DFT results

- NaIrS₂ in P3̄m1: HISS K0 85 GPa
- SrInB2O6 in R-3: MACE-MPA-0 (machine-learned potential) K0 88 GPa
- CuGaBr₄ in I4̄: AM05 K0 7 GPa
- CrAl in Pm3̄m: r²SCAN K0 108 GPa
- Mn₄Co₃Ni in P4/mmm: PBEsol K0 205 GPa
- LiAlPb2O6 in P-31m: MACE-MPA-0 (machine-learned potential) K0 133 GPa
- NiPd₅In₄ in C2/m: PBEsol K0 118 GPa
- CuAgBiO₃ in Pc: r²SCAN K0 81 GPa
- Nb2MoNi in Fm-3m, on the lattice of Nb2MoRu: PET-OMat-S (machine-learned potential) K0 160 GPa
- Heusler MnIr₂Ga: MACE-MPA-0 (machine-learned potential) K0 237 GPa
- ScMoN₂ in Pmm2: PET-MAD-S 1.6 (machine-learned potential) K0 239 GPa
- RbIn₃I₄ in Cmmm: HSE06 K0 13 GPa
- MnPtNi2 in P4/mmm: r²SCAN K0 195 GPa
- FeCo₂Ni in I4/mmm: PET-OMat-S (machine-learned potential) K0 171 GPa
- MgAl₂Se₄ in Ama2: MACE-MPA-0 (machine-learned potential) K0 36 GPa
- Sc2Ti2O7 in Fd-3m: SevenNet-l3i5 (machine-learned potential) K0 195 GPa
- MgCd₅Se₂Te₄ in P3m1: PBEsol K0 44 GPa
- In₄B₂N₄AsP in Cm: PBEsol K0 131 GPa
- Y₂AuZn₃ in P4mm: r²SCAN K0 75 GPa
- In2SnSTe2 in P3m1: MACE-MPA-0 (machine-learned potential) K0 39 GPa
- MgGe₂ in I4/mmm: LDA K0 59 GPa
- Rb₂NaZnF₆ in Fm3̄m: PBEsol K0 43 GPa
- Co₂Cu in P2/m: MACE-MPA-0 (machine-learned potential) K0 180 GPa
- Ru₄FeAl₃ in P4/mmm: PET-OMat-S (machine-learned potential) K0 214 GPa
- Cs₂Ag₃I₂Br₃ in C2/m: SevenNet-0 (machine-learned potential) K0 8 GPa
- SrCF in C2/m: HSE06 K0 55 GPa
- Ta8Mo in I4/mmm: EAM (force field) K0 198 GPa
- AmAs in R3̄m: PBEsol (remark: not the ground state) K0 68 GPa
- BaCdIn in C2/m: PET-OMat-S (machine-learned potential) K0 27 GPa
- Y₃Co₃Sn in Cmcm: PBEsol K0 96 GPa
- CsMg₄PAs₂ in P4/mmm: AM05 K0 29 GPa
- ScB₃N₄ in P4̄3m: HSE06 K0 282 GPa